{"formula": "TiTaCN", "sg": "P31m", "xc": "r²SCAN", "density of states within about 0.4 eV of the Fermi level [states/eV per atom]": 0.380}
{"formula": "Ti6W3Ni2Pd", "sg": "Immm", "xc": "HSE", "volume [Å³ per atom]": 15}
{"formula": "tetragonal InHCl", "sg": "I4/mmm, No. 139", "case": "at 6 GPa", "xc": "GGA-PBEsol", "remark": "doubtful: two programs disagree under PBEsol", "volume [Å³ per atom]": 18}
{"formula": "Mg2Pt4Ag2B", "sg": "I4/mmm", "xc": "PET-OMAD-S (machine-learned potential)", "lowest optical phonon at the zone centre (negative if imaginary) [cm⁻¹]": 63.78}
{"formula": "VNi2Al", "sg": "Fm-3m", "xc": "r²SCAN", "remark": "doubtful: two programs disagree under PBEsol", "refractive index at 589 nm": 5.027}
{"formula": "rhombohedral SnZnS3", "sg": "R-3, No. 148", "xc": "DFT-LDA", "lowest optical phonon at the zone centre (negative if imaginary) [cm⁻¹]": 63.90}
{"formula": "Sc3NiCu2", "sg": "P4/mmm", "xc": "GGA-PBEsol", "density of states within about 0.2 eV of the Fermi level [states/eV per atom]": 0.734, "shear modulus (Hill average) [GPa]": 44.75, "Young's modulus (Hill average) [GPa]": 117.6, "elastic constant C11 [GPa]": 154.8, "elastic constant C12 [GPa]": 82.79, "elastic constant C13 [GPa]": 80.14}
{"formula": "Hf3ScP4", "sg": "P3m1", "xc": "r²SCAN+rVV10", "density of states within about 0.2 eV of the Fermi level [states/eV per atom]": 0.305}
{"formula": "orthorhombic Li2H4O2BrI", "sg": "Pmm2, No. 25", "case": "-0.5% uniaxial strain along [001]", "xc": "r²SCAN+D3(BJ)", "volume [Å³ per atom]": 14}
{"formula": "MgTi2C", "sg": "R3m", "xc": "MACE-MPA-0 (machine-learned potential)", "volume [Å³ per atom]": 15}
{"formula": "monoclinic TiLa2CaO6", "sg": "C2/m, No. 12", "xc": "MACE-MPA-0+D3(BJ) (machine-learned potential)", "lowest optical phonon at the zone centre (negative if imaginary) [cm⁻¹]": 30.43}
{"formula": "tetragonal CaKRbH4", "sg": "I4mm, No. 107", "xc": "PBEsol+D3(BJ)", "mean electron mass [electron masses]": 0.78}
{"formula": "tetragonal ZnMgSr2", "sg": "P4mm, No. 99", "xc": "PET-OMAD-S (machine-learned potential)", "energy of formation [eV per atom]": 0.0}
{"formula": "tetragonal MgCaS2", "sg": "P4/mmm, No. 123", "xc": "LC-ωPBE", "calculated smallest direct gap [eV]": 8.301}
{"formula": "rhombohedral SnHfS2", "sg": "R-3m, No. 166", "xc": "DFT-LDA", "energy of formation [eV per atom]": -1.2}
{"formula": "orthorhombic PdRb2S2", "sg": "Immm, No. 71", "case": "-0.5% uniaxial strain along [100]", "xc": "r²SCAN", "lattice constant a [Å]": 3.634, "lattice constant b [Å]": 7.381, "lattice constant c [Å]": 9.853, "density [g/cm³]": 4.291, "mean distance to the nearest neighbour [Å]": 2.784, "shortest distance from S to its first shell of neighbours [Å]": 2.386}
{"formula": "tetragonal GaRh2LaGe", "sg": "I4mm, No. 107", "xc": "GGA-PBEsol", "energy of formation [eV per atom]": -0.9}
{"formula": "rhombohedral InCl3", "sg": "R-3, No. 148", "case": "at 3 GPa", "xc": "HSE06+D3(BJ)", "volume [Å³ per atom]": 23}
{"formula": "Sr3Ca3GeO8", "sg": "C2/m", "xc": "GGA-PBEsol", "mean electronic relative permittivity": 3.704, "long-wavelength refractive index (mean over directions)": 1.925}
{"formula": "rhombohedral CdLuPO", "sg": "R-3m, No. 166", "case": "on the lattice of LuZnPO", "xc": "r²SCAN", "remark": "doubtful", "mean electronic relative permittivity": 7.981, "long-wavelength refractive index (mean over directions)": 2.825}
{"formula": "trigonal Zn2AlSrSi2", "sg": "P-3m1, No. 164", "xc": "PET-OMat-S (machine-learned potential)", "elastic constant C11 [GPa]": 75.66, "elastic constant C12 [GPa]": 66.46, "elastic constant C13 [GPa]": 33.51, "elastic constant C33 [GPa]": 73.88, "elastic constant C44 [GPa]": 20.80}
{"formula": "W4S3Se5", "sg": "P3m1", "case": "-1.2% biaxial strain in the (0001) plane", "xc": "M08-SO", "calculated band gap [eV]": 3.0}
{"formula": "trigonal CuSrO6I", "sg": "P312, No. 149", "case": "-0.75% uniaxial strain along [1-100]", "xc": "HISS", "volume [Å³ per atom]": 13}
{"formula": "monoclinic RbSiH2", "sg": "C2, No. 5", "xc": "GGA-PBEsol", "transverse speed of sound in a polycrystal [km/s]": 1.150, "elastic Debye temperature [K]": 135.6}
{"formula": "Hf2TiSe3Te3", "sg": "P3m1", "xc": "r²SCAN+D3(BJ)", "remark": "without LO-TO splitting", "top optical phonon [cm⁻¹]": 271}
{"formula": "tetragonal Ga2ZnPdY", "sg": "I-4m2, No. 119", "xc": "r²SCAN+SOC", "energy of formation [eV per atom]": -0.7}
{"formula": "Mg7ZnO8", "sg": "R-3m", "xc": "GGA-PBEsol", "volume [Å³ per atom]": 9}
{"formula": "tetragonal AlYSi", "sg": "P4/nmm, No. 129", "xc": "HSE", "density of states within about 0.2 eV of the Fermi level [states/eV per atom]": 0.413}
{"formula": "La3AlO", "sg": "P4/mmm", "xc": "HSE", "lowest optical phonon at the zone centre (negative if imaginary) [cm⁻¹]": 65.35}
{"formula": "orthorhombic Al2InNP2", "sg": "Imm2, No. 44", "case": "at 4 GPa", "xc": "r²SCAN", "calculated smallest direct gap [eV]": 1.473}
{"formula": "cubic GaRu3", "sg": "Fm-3m, No. 225", "xc": "r²SCAN", "net moment [μB per atom]": 0.7}
{"formula": "monoclinic Sr4P2ClBr", "sg": "P2/m, No. 10", "xc": "GAM", "lowest optical phonon at the zone centre (negative if imaginary) [cm⁻¹]": 58.33, "mean electronic relative permittivity": 4.935, "long-wavelength refractive index (mean over directions)": 2.221}